Computed values

Compound	Space group	Functional	Result
OsGdSr2O6	C2/m, No. 12	r²SCAN shifted to the HSE06 gap	refractive index at 589 nm (at 26° from a) 2.25; refractive index at 589 nm (at 58° from c) 2.26; refractive index at 589 nm (at 35° from b) 2.33
K6SrBr8	Fm-3m	HSE06 hybrid DFT	calculated band gap 5.8 eV
AlTaPd2	P4/mmm, No. 123	r2SCAN meta-GGA	plasma frequency 6.28 eV; rms Fermi velocity 6.53 ×10⁵ m/s; resistivity times mean free path 8.54 ×10⁻¹⁶ Ω m²; lowest plasma frequency 5.64 eV; highest plasma frequency 6.57 eV; resistivity times mean free path along best axis 7.57 ×10⁻¹⁶ Ω m²
Sm(NH2SO3)3·H2O	P-1	r²SCAN+rVV10	elastic constant (C11) 64.9 GPa; elastic constant (C12) 16.9 GPa; elastic constant (C13) 19.6 GPa; elastic constant (C22) 63.2 GPa; elastic constant (C23) 16.6 GPa; elastic constant (C33) 56.6 GPa
CrGaMgS4	Imma, No. 74	r²SCAN shifted to the HSE06 gap	calculated onset above band gap 0.55 eV; onset of direct absorption at 10 per μm 3.15 eV; direct absorption at 589 nm 0.00 per μm; efficiency of an ideal solar cell 0.5 μm thick by direct absorption 5.8 %
fresnoite-type N2H8V3O8	-	r²SCAN+U+rVV10	Curie temperature 1.9 K; mean field temperature 3.7 K; Curie Weiss temperature 3.7 K; magnon bandwidth 3.7 meV; spin wave stiffness 4.5 meV Å²; exchange stiffness 0.01 pJ/m
Co3FeZr2	R-3m, No. 166	r2SCAN meta-GGA	interband ε2 (0.5 eV) 62; interband ε2 (0.75 eV) 47; interband ε2 (1 eV) 42; interband ε2 (1.25 eV) 38; interband ε2 (1.5 eV) 39; interband ε2 (2 eV) 28
SrNaKBr4	Imma, No. 74	r²SCAN+rVV10	field gradient Vzz (K) 1.51 ×10²¹ V/m²; field gradient's asymmetry (K) 0.17; quadrupole coupling size (K) 2.20 MHz; highest NQR line (K) 1.10 MHz; field gradient Vzz (Na) 0.62 ×10²¹ V/m²; field gradient's asymmetry (Na) 0.79